Computed values

Compound	Space group	Case	Functional	Remark	Result
CoCuAl	P21/m	(100) surface, 3.8 Å film	HSE03	-	magnetic moment 0.59 μB/atom
Mg4AlTaO8	F-43m	Mo substituting for Ta, 1 in 4	r2SCAN meta-GGA	-	lattice constant a 8.357 Å; mean distance from the doped site to its 4 nearest neighbours 1.847 Å; change in volume per atom -0.153 %
shandite Ni₃Pb₂S₂	-	neutral sulfur vacancy defect, 28-atom cell, from the pure elements	mBEEF	doubtful: it includes the strain energy of another functional's geometry	formation energy 2.58 eV
K₂NaNbSe₄	-	(100)-oriented slab, about 12 Å thick (on the ordered crystal's own axes), with Te for the outermost Se	GGA-PBEsol	-	mean distance to the nearest neighbour 2.722 Å; height between the outermost atoms 11.14 Å; distance from a replaced site to the nearest atom of the rest of the film 2.603 Å
Cd₂HgO₃	R3̄m	-	r2SCAN+rVV10	-	formation energy -1.02 eV/atom
ordered Zr₀.₅Ti₁.₅N (010) surface	Amm2	6.9 Å film	HSE06 hybrid DFT	-	theoretical band gap 0.00 eV
ordered Cs₀.₅Rb₀.₅InO (010) surface	Cm	5.3 Å film	HSE06 hybrid DFT	doubtful: the cells may differ in a second way, such as a distortion that only some of them made, so their differences needn't come from the stated change	electron affinity 1.90 eV
PaO₂ (111) surface	Fm3̄m	12.5 Å film	r2SCAN meta-GGA	-	mean distance to the nearest neighbour 2.328 Å; distance between the film's outermost nuclei 10.96 Å; shortest distance between two atoms 2.279 Å
Zr3Ti3Sn2Si	P-62m	Sb substituting for Sn, 16.7% Sb	HSE06 hybrid DFT	-	density of states within about 0.4 eV of the Fermi level 0.330 states/eV per atom
TiNb₁₂Al₃	Pmmm	neutral aluminum antisite on the niobium site (site 4 of 5), 32-atom cell	HSE06 hybrid DFT	-	density of states within about 0.4 eV of the Fermi level 0.791 states/eV per atom
Zr₂WGe₂ (100) surface	P4/mbm	10.2 Å film	GGA-PBEsol	-	surface energy 2.45 J/m2
ordered Sn₀.₅Ge₀.₂₅Si₀.₂₅ (101̄0) surface	P3̄m1	11.0 Å film, hydrogen-capped	GGA-PBEsol	-	work function 4.20 eV